{"formula": "GaCl2Br", "sg": "C2/m", "xc": "r²SCAN+D3(BJ)", "remark": "without LO-TO splitting", "maximum zone-center phonon frequency (no LO-TO splitting) [cm^-1]": 432}
{"formula": "Nb₃VS₁₀", "sg": "Pm, No. 6", "xc": "DFT (r2SCAN)", "remark": "doubtful", "conduction-band effective mass [mₑ]": 0.46}
{"formula": "Cs2SiClBr5", "sg": "I4mm", "xc": "PET-OMAD-S+D3(BJ) (machine-learned potential)", "polycrystalline shear modulus in the Voigt-Reuss-Hill approximation [GPa]": 9.45, "Young's modulus E in the Hill approximation [GPa]": 23.73, "elastic stiffness constant C11 [GPa]": 31.03, "elastic stiffness constant C12 [GPa]": 5.61, "elastic stiffness constant C13 [GPa]": 11.80, "elastic stiffness constant C33 [GPa]": 25.04}
{"formula": "BaCdLa2O5", "sg": "Immm", "case": "on the lattice of BaMgLa2O5", "xc": "hybrid DFT (HSE06)", "theoretical direct gap Eg,dir [eV]": 3.747}
{"formula": "HfTiAu2", "sg": "P4mm", "xc": "r²SCAN+SOC", "density of states N(E) averaged over approximately EF ± 0.2 eV [states/eV per atom]": 0.492, "⟨vF⟩ [10⁵ m/s]": 4.490}
{"formula": "ZnCdHg2Te4", "sg": "P-42m", "xc": "DFT (r2SCAN)", "conduction-band effective mass [mₑ]": 0.03}
{"formula": "Zr₂RuSi₂", "sg": "Immm, No. 71", "xc": "DFT (PBEsol)", "average volume per atom [A^3/atom]": 16.4}
{"formula": "wurtz-kesterite Cu₂ZnSiS₄", "case": "-1% uniaxial strain parallel to [100]", "xc": "DFT (r2SCAN)", "remark": "without LO-TO splitting", "maximum zone-center phonon frequency (no LO-TO splitting) [cm^-1]": 516}